Q: What does r²SCAN give for SrNbF₇ [P2₁/m, No. 11]?
A: The maximum polar LO phonon wavenumber is 686 cm^-1.

Q: What does r²SCAN+U give for layered perovskite K₂NiF₄ (evaluated at temperature T = 300 K)?
A: The third-order force as a percentage of the second-order force for classical thermal displacements is 25, the four-phonon share of heat-carrying phonon scattering in per cent is 17 and the percent of lattice heat conduction due to interband phonon tunneling is 10.